Computed values

At the DFT (r2SCAN) level, Mg substituting for Na in SnNa<sub>2</sub>F<sub>6</sub> in P-31m, No. 162 (1 in 6) shows a computed widest gap near the Fermi level of 5.363 eV and a computed gap between filled and empty levels of 0.000 eV.

According to hybrid DFT (HSE06), I substituting for Te (site 2 of 4) in Sb<sub>6</sub>S<sub>2</sub>Te<sub>7</sub> in C2/m, No. 12 (1 in 21) has a computed gap between filled and empty levels of 0.000 eV.

At the DD-RSH-CAM level, P substituting for O (site 1 of 2) in HfY<sub>2</sub>MgO<sub>6</sub> in R3, No. 146 (1 in 24) shows a computed gap between filled and empty levels of 3.091 eV, a net spin moment of the cell of 1 μB and a largest spin moment on one atom of 0.420 μB.

At the DFT (r2SCAN) level, Ru substituting for Nb in D022 Al<sub>3</sub>Nb (1 in 9) shows a density of states within about 0.4 eV of the Fermi level of 0.198 states/eV per atom.